Simulation summary

Crystal; Case; Theory; Remark; Result
amorphous Si3N4 film surface with NH2 and NH site densities of 4.3 and 4.3 nm⁻², respectively; octylphosphonic acid adsorbed, 2.33 nm² cell; transition-state theory on HSE06-D3(BJ)//r2SCAN+rVV10; "not checked against measurements; one patch of a glass that a learned potential made; the slab has a lower form"; "Arrhenius activation energy of molecular desorption at 250 °C 2.05 eV; log10 k_des (k_des in s⁻¹) for desorption of the intact molecule at 150 °C -2.4; log10 k_des (k_des in s⁻¹) for desorption of the intact molecule at 250 °C 2.3; log10 k_des (k_des in s⁻¹) for desorption of the intact molecule at 350 °C 5.5; log10 k_des (k_des in s⁻¹) for desorption of the intact molecule at 450 °C 7.7"
pristine W(110); bis(acetylacetonato)dioxomolybdenum adsorbed, 1.48 nm² cell; transition-state theory on optB88-vdW//r2SCAN+rVV10; "not checked against measurements; the adsorbed molecule has a nearly broken bond"; "Arrhenius activation energy of molecular desorption at 250 °C 5.27 eV; log10 k_des (k_des in s⁻¹) for desorption of the intact molecule at 150 °C -41.0; log10 k_des (k_des in s⁻¹) for desorption of the intact molecule at 250 °C -28.9; log10 k_des (k_des in s⁻¹) for desorption of the intact molecule at 350 °C -20.8; log10 k_des (k_des in s⁻¹) for desorption of the intact molecule at 450 °C -15.0"
methylated amorphous SiO2 (a model of SiOCH), with 2.8 Si-CH3 and 1.4 OH per nm²; "bis(cyclopentadienyl)cobalt adsorbed on a full inhibitor layer of (dimethylamino)trimethylsilane (bound by SiMe3(NMe2) + H* → SiC3H9* + C2H7N; 0.7 per nm²), 1.45 nm² cell"; transition-state theory on rev-vdW-DF2//r2SCAN+rVV10; "not checked against measurements; one patch of a glass that a learned potential made; the slab may have a lower form; with estimated vibrations"; "Arrhenius activation energy of molecular desorption at 250 °C 0.44 eV; log10 k_des (k_des in s⁻¹) for desorption of the intact molecule at 150 °C 10.9; log10 k_des (k_des in s⁻¹) for desorption of the intact molecule at 250 °C 11.9; log10 k_des (k_des in s⁻¹) for desorption of the intact molecule at 350 °C 12.6"
pristine Ru(0001); (dimethylamino)dimethyl(3,3,3-trifluoropropyl)silane adsorbed, 1.01 nm² cell; transition-state theory on optB88-vdW//r2SCAN+rVV10; not checked against measurements; "Arrhenius activation energy of molecular desorption at 250 °C 1.33 eV; log10 k_des (k_des in s⁻¹) for desorption of the intact molecule at 150 °C 4.1; log10 k_des (k_des in s⁻¹) for desorption of the intact molecule at 250 °C 7.1; log10 k_des (k_des in s⁻¹) for desorption of the intact molecule at 350 °C 9.2; log10 k_des (k_des in s⁻¹) for desorption of the intact molecule at 450 °C 10.6"
amorphous Al2O3 surface with an OH density of 7.2 nm⁻²; "MoCl5 adsorbed on a full inhibitor layer of acetic acid (bound by AcOH + OH* → C2H3O2* + H2O; 5.4 per nm²), 1.11 nm² cell"; transition-state theory on HSE06-D3(BJ)//r2SCAN+rVV10; "not checked against measurements; one patch of a glass that a learned potential made; the reference layer relaxed to a lower form; the slab has a lower form; with estimated vibrations"; "Arrhenius activation energy of molecular desorption at 400 °C 1.12 eV; log10 k_des (k_des in s⁻¹) for desorption of the intact molecule at 250 °C 8.6; log10 k_des (k_des in s⁻¹) for desorption of the intact molecule at 400 °C 11.0; log10 k_des (k_des in s⁻¹) for desorption of the intact molecule at 550 °C 12.6"
amorphous HfO2 surface with an OH density of 6.7 nm⁻²; "(cyclopentadienyl)tris(dimethylamido)hafnium adsorbed on a full inhibitor layer of ethanol (bound by EtOH + OH* → C2H5O* + H2O; 5.9 per nm²), 1.19 nm² cell"; transition-state theory on optB88-vdW//r2SCAN+rVV10; "not checked against measurements; one patch of a glass that a learned potential made; with estimated vibrations"; "Arrhenius activation energy of molecular desorption at 250 °C 0.95 eV; log10 k_des (k_des in s⁻¹) for desorption of the intact molecule at 150 °C 7.8; log10 k_des (k_des in s⁻¹) for desorption of the intact molecule at 250 °C 10.0; log10 k_des (k_des in s⁻¹) for desorption of the intact molecule at 350 °C 11.4"
pristine Mo(110); "Mo(CO)6 adsorbed on a full inhibitor layer of butanoic acid (bound by nPrCOOH → C4H7O* + O* + ½ H2; 3.9 per nm²), 1.54 nm² cell"; transition-state theory on optB88-vdW//r2SCAN+rVV10; "not checked against measurements; with estimated vibrations"; "Arrhenius activation energy of molecular desorption at 250 °C 0.51 eV; log10 k_des (k_des in s⁻¹) for desorption of the intact molecule at 150 °C 10.3; log10 k_des (k_des in s⁻¹) for desorption of the intact molecule at 250 °C 11.5; log10 k_des (k_des in s⁻¹) for desorption of the intact molecule at 350 °C 12.3"